Within r2SCAN+rVV10, the copper tungsten molybdenum telluride Cu<sub>8</sub>WMo<sub>3</sub>Te<sub>16</sub> [P-4m2, No. 115] is found to have a calculated band gap of 0.6 eV.